We ran RPBE on B GB diffusion, Σ13 (431)[-111] symmetric tilt boundary in bcc W (remark: the same calculation in r2SCAN missed its lab check) and found that its migration barrier of the interstitial B (along [-111]) is 0.90 eV and its migration barrier of the interstitial B (along [2-57]) is 2.90 eV.
We ran r²SCAN on B diffusion along the coincidence interface of Ru(0001) with β-Si3N4(0001) (domain-matched at 25:3 surface unit cells, 30° twist, Si3N4 carrying strains of 2.6% and 2.6%) (remark: this method missed its lab check; an idealized interface) and found that its migration barrier of the interstitial B (along [2-1-10]) is 1.91 eV and its migration barrier of the interstitial B (along [01-10]) is 1.91 eV.
When B diffusion along the Σ11 (332)[1-10] symmetric tilt grain boundary in bcc Mo is calculated with r²SCAN (remark: this method missed its lab check), the migration barrier of the interstitial B (along [1-10]) is 2.19 eV and the migration barrier of the interstitial B (along [11-3]) is 0.93 eV.
When B transport along the Σ11 (113)/[1-10] symmetric tilt grain boundary in face-centred cubic Ir is calculated with r²SCAN (remark: this method missed its lab check), the migration barrier of the interstitial B (along [1-10]) is 2.16 eV and the migration barrier of the interstitial B (along [33-2]) is 2.63 eV.
When B diffusion along the (11-22)[1-100] symmetric tilt grain boundary in hcp Ru is calculated with RPBE (remark: the same calculation in r2SCAN missed its lab check), the migration barrier of the interstitial B (along [1-100]) is 2.75 eV and the migration barrier of the interstitial B (along [11-2-3]) is 2.11 eV.